When an As dangling bond (backed by two Ga and one As) with O in place of the As near the interface of Al2O3 on As-terminated GaAs(001) (1.2 Å from interface 2 on the GaAs side, bottom As-terminated GaAs(001) surface in contact with Al2O3) is calculated with HISS (remark: one site in one model; not checked against measurements), the passivation reaction energy (negative if exothermic) exchanging atoms with O2 molecules and grey As (Fermi level at mid-gap of GaAs) is -0.67 eV.